Computed values

PBEsol predicts that cobalt metal (#225) (fully relaxed (111)[11-2] shear deformation) has a strain normal to the shear plane at 1.4% shear strain of 0.0 %, a strain normal to the shear plane at 3.5% shear strain of 0.1 % and a strain normal to the shear plane at 7% shear strain of 0.2 %.